Computed values

With rSCAN, we obtain for MoReTe4 (P-6m2) an electronic density of states near the Fermi level (within about 0.2 eV) of 0.606 states/eV per atom.

Calculations on VSnS4 (P-3m1) (+1% uniaxial strain along [1-100], other dimensions held) with optB88-vdW yield an electronic density of states near the Fermi level (within about 0.2 eV) of 0.345 states/eV per atom, a spin polarization P close to the Fermi level of 89.53 % and a highest spin moment of any atom of 1.217 μB.